BiCaI [C2/m] / r²SCAN+rVV10 / density: 5.43 g cm⁻³ / energy above the lowest-energy combination of other phases: 160 meV/atom / atomisation energy per atom: 3.14 eV per atom